{"compound": "adsorbed CH3 on the (100) surface of iridium", "system": "1.19 nm² cell", "method": "RPBE//rev-vdW-DF2", "remark": "at best metastable in rev-vdW-DF2; a forced packing, past saturation; lies above a mixture of thinner and denser layers in rev-vdW-DF2", "mean adsorption energy (per adsorbate, negative for favorable adsorption) at a surface density of 12.6 nm⁻² [eV]": -0.68}